Calculated properties

A (010)-oriented surface of In$_3$AlN$_2$As$_2$ (Cm, no. 8) (5.5 Å thin film) was studied in r²SCAN+rVV10, where its VBM depth below vacuum equals 5.13 eV.
A neutral vacancy on the tantalum sublattice in Mg$_2$FeTaO$_6$ (R3, no. 146) (40-atom supercell) was studied in LDA+U (remark: not the ground state), where its net spin magnetisation per cell equals 15 Bohr magnetons and its largest single-site spin moment (m$_{max}$) equals 4.144 Bohr magnetons.
Within optB88-vdW, A15 Nb$_3$Al is found to have an electronic density of states near the Fermi level (within about 0.4 eV) of 1.297 states/eV per atom.
Within TM, neutral antisite silver on the niobium sublattice in a sheet of TaNbAgS$_4$ (28-atom supercell) (remark: doubtful) is found to have a work function Φ of 5.45 eV.
Ta5Fe (C2/m) was studied in PET-OMat-S (machine-learned potential), where its atomic volume equals 17.0 Å³/atom.
Within DFT (PBEsol), Li$_6$LaCeBi$_4$ (C2/m, no. 12) is found to have a mass per unit volume of 6.856 g/cc, a ⟨d$_{NN}$⟩ of 2.890 Å, an a of 16.90 Å, a lattice parameter b of 4.669 Å, a cell parameter along the c axis of 8.087 Å and a lattice parameter β (conventional cell) of 118.6 degrees.
A silicon atom occupying a phosphorus lattice site (site 2 of 2) in P$_2$WO$_8$ (C2/m, no. 12) (sublattice concentration 1/8) was studied in rVV10 (remark: doubtful: the cell isn't fully relaxed), where its calculated widest DOS gap near the Fermi level E$_F$ equals 1.953 eV and its calculated energy of the lowest unoccupied state relative to the highest occupied state equals 0.104 eV.
A neutral vacancy on the strontium sublattice (site 1 of 2) in Sr$_3$Mg$_3$Ga$_8$ (C2/m, no. 12) (28-atom host supercell, chemical potentials taken from the elemental phases) was studied in r2SCAN meta-GGA, where its defect formation energy equals 2.85 eV.
A (110)-oriented surface of Ir$_5$Pt (P4/mmm, no. 123) (7.7 Å thin film) was studied in PET-OMAD-S (machine-learned potential), where its γ$_{surf}$ equals 2.92 J/m2.
Within MACE-MPA-0 (machine-learned potential), FeCoNi3 (Cm) is found to have a speed of sound (shear waves, polycrystal) of 3.332 km s⁻¹ and a Debye temperature Θ$_D$ from the average sound velocity of 495.3 K.
Within DFT (PBEsol), a (101)-oriented surface of Sc$_5$PtAu$_4$ (P4/mmm, no. 123) (13.2 Å thin film) is found to have a γ$_{surf}$ of 1.59 J/m2.
Within HSE06 hybrid DFT, a (11-20)-oriented surface of CdZn$_2$STe$_2$ (P3m1, no. 156) (6.4 Å thin film) is found to have an EA of 3.41 eV.
MnV5B8 (C2) was studied in r2SCAN meta-GGA, where its atomic volume equals 8.4 Å³/atom.
Within DFT (PBEsol), the (001) surface of Sr2LaF8 (Immm) (18.2 Å film) is found to have a γ$_{surf}$ of 0.61 J/m2.
Within r²SCAN+rVV10, neutral antisite platinum on the cobalt sublattice in ZrCoPt$_2$ (I4/mmm, no. 139) (36-atom host supercell, chemical potentials taken from the elemental phases) (remark: doubtful: it includes the strain energy of another functional's geometry) is found to have a defect formation energy of -1.01 eV.
Within r2SCAN meta-GGA, a (11-20)-oriented surface of Mo$_2$AlC (R3m, no. 160) (6.0 Å thin film) is found to have a work function Φ of 3.91 eV.
Within r2SCAN meta-GGA, YLuCu$_2$C$_2$ (Fmmm, no. 69) is found to have a mass per unit volume of 7.515 g/cc, a ⟨d$_{NN}$⟩ of 2.064 Å, an a of 7.448 Å, a lattice parameter b of 7.451 Å, a cell parameter along the c axis of 13.22 Å and a mean interatomic distance between yttrium and its 4 nearest neighbouring atoms of 2.512 Å.
Ni$_2$Pt$_2$Ag$_5$ (Immm, no. 71) was studied in EAM (force field), where its bulk modulus B$_0$ equals 138 GPa.
A neutral Fe-on-Ga antisite in Cr2FeGaN (P4/mmm) (30-atom cell) was studied in HSE06 hybrid DFT (remark: doubtful: the result may owe much to the strain of another method's geometry), where its electronic density of states near the Fermi level (within about 0.4 eV) equals 0.246 states/eV per atom and its spin polarization around the Fermi energy equals -19.42 %.
A (110)-oriented surface of Co$_2$ZnGe (P4/mmm, no. 123) (6.0 Å thin film) was studied in r2SCAN meta-GGA, where its electronic density of states near the Fermi level (within about 0.2 eV) equals 0.860 states/eV per atom.
BaCa2MgSnSiO8 (P3) was studied in AM05 (remark: doubtful), where its hole eff. mass (directional harmonic avg.) equals 3.033 m_0.
Within r²SCAN+SOC, a neutral interstitial hydrogen atom in Rh$_3$Ge$_2$ (P-3m1, no. 164) (30-atom cell, Ge-rich growth conditions) (remark: doubtful: it includes the strain energy of another functional's geometry) is found to have a defect formation energy of 0.50 eV.
rock-salt PuSb was studied in MACE-MPA-0 (machine-learned potential), where its ΔE$_f$ equals -0.70 eV per atom. Measurements on it find a formation enthalpy of -150 kJ/mol (298 K).
A neutral gold interstitial in Au$_3$In (Pm-3m, no. 221) (32-atom cell, Au-rich growth conditions) was studied in r2SCAN meta-GGA (remark: doubtful), where its defect formation energy equals 1.63 eV.
Within BEEF-vdW, a nickel atom occupying a copper lattice site in V$_2$CuAl (P4/mmm, no. 123) (sublattice concentration 1/8) is found to have an electronic density of states near the Fermi level (within about 0.4 eV) of 0.918 states/eV per atom.
Within r²SCAN+SOC, Mg$_3$LaAl$_8$ (P3, no. 143) is found to have an electronic density of states near the Fermi level (within about 0.4 eV) of 0.393 states/eV per atom.
A neutral vacancy on the antimony sublattice (site 1 of 3) in Ba$_2$PdCu$_3$Sb$_4$ (P-4m2, no. 115) (30-atom supercell) was studied in HSE06 hybrid DFT, where its electronic density of states near the Fermi level (within about 0.4 eV) equals 0.332 states/eV per atom.
Within GAM, SrMg$_2$F$_6$ (P-31m, no. 162) is found to have a calculated band gap of 7.12 eV.
The (001) surface of PtPd8Sn2 (Immm) (17.8 Å film) was studied in r2SCAN meta-GGA, where its work function Φ equals 4.81 eV.
A neutral vacancy on the oxygen sublattice (site 2 of 4) in CaMnGe$_2$O$_7$ (C2, no. 5) (33-atom supercell) was studied in PBEsol+DMFT, where its largest long-lived d-shell local moment in the paramagnetic state equals 3.830 Bohr magnetons and its largest equal-time local magnetic moment of any d shell equals 3.926 Bohr magnetons.
Within r2SCAN meta-GGA, a neutral Pt vacancy in BaPtIn3 (P4/nmm) (30-atom cell) is found to have an electronic density of states near the Fermi level (within about 0.4 eV) of 0.465 states/eV per atom.
A neutral Co-on-Ir antisite in TaIrCoAl (R3m) (32-atom cell) was studied in rev-vdW-DF2, where its net spin magnetisation per cell equals 0.015 Bohr magnetons and its largest single-site spin moment (m$_{max}$) equals 1.267 Bohr magnetons.